When a neutral S vacancy in demicheleite-(Cl) (BiSCl) (space group Pnma) (24-atom cell, from the pure elements) is calculated with revPBE+D3(BJ) (remark: doubtful: it includes the strain energy of another functional's geometry), the formation energy E_f is 1.93 eV. We ran DFT (LDA) on a neutral Ga antisite on the In site (GaIn) in orthorhombic InGaAlAs3 (space group Imm2) (30-atom cell, from the pure elements) (remark: doubtful: it includes the strain energy of another functional's geometry) and found that its formation energy E_f is 0.02 eV. We ran DFT-PBEsol on a neutral Se antisite on the Ge site (SeGe) in rhombohedral GeSe (32-atom cell, Se-rich) and found that its formation energy E_f is 0.81 eV. When the neutral Se vacancy (VSe) (site 4 of 4) in orthorhombic ordered W0.75Mo0.25Se2 (space group Pmm2) (24-atom cell, from the pure elements) is calculated with rev-vdW-DF2, the formation energy E_f is 3.09 eV. We ran DFT-PBEsol on the neutral Sc vacancy (VSc) (site 1 of 3) in monoclinic Sc3Zn2InO8 (space group Cm) (28-atom cell, from the pure elements) and found that its formation energy E_f is 12.14 eV. We ran DFT-PBE on the neutral Si vacancy (Vac_{Si}) (site 2 of 2) in trigonal VWSi2C4 (space group P3m1) (32-atom cell, from the pure elements) and found that its formation energy E_f is 3.83 eV. We ran PET-OMat-S (machine-learned potential) on the neutral Ga vacancy (VGa) (site 4 of 5) in triclinic Ga5AlAs4Sb2 (space group P1) (24-atom cell, from the pure elements) and found that its formation energy E_f is 2.80 eV. When a neutral native Ba interstitial (Ba_{i}) in cubic ordered Ba0.5Sr0.5NbO3 (space group Fm-3m) (30-atom cell, from the pure elements) is calculated with revPBE (remark: doubtful: it includes the strain energy of another functional's geometry), the formation energy E_f is 9.20 eV. When a neutral Mg vacancy (site 2 of 9) in Mg17Tl6Al6 (space group C2) (29-atom cell, from the pure elements) is calculated with PET-OMat-S (machine-learned potential), the formation energy E_f is 0.21 eV. We ran PET-OMat-S (machine-learned potential) on a neutral Co antisite on the Cr site (CoCr) (next to 1 Co and 3 Ni) in rhombohedral Cr2CoNiSb2 (space group R3m) (24-atom cell, from the pure elements) and found that its formation energy E_f is 0.32 eV. We ran SevenNet-l3i5 (machine-learned potential) on a neutral P vacancy (site 2 of 2) in Al4P3As (space group Amm2) (32-atom cell, from the pure elements) and found that its formation energy E_f is 4.07 eV. We ran DFT-PBEsol on a neutral Fe antisite on the In site (FeIn) in rhombohedral InFe3O6 (space group R3) (40-atom cell, from the pure elements) and found that its formation energy E_f is 0.76 eV.